| Crystal | System | Method | Remark | net Bader charge of the reacting W atom at the TS [e] | net Bader charge of the reacting C atom at the TS [e] | net Bader charge of the reacting H atom at the TS [e] |
|---|---|---|---|---|---|---|
| bare W(110) | reaction Mo(NMe2)4 → C8H23MoN4* + H* (by C-H scission; Mo(NMe2)4 = tetrakis(dimethylamido)molybdenum) at a full inhibitor layer of aniline (bound by aniline → C6H6N* + ½ H2; 2.7 per nm²), less one molecule per cell,, 1.48 nm² cell | r2SCAN+rVV10 | an unconfirmed saddle | 0.21 | 0.17 | -0.18 |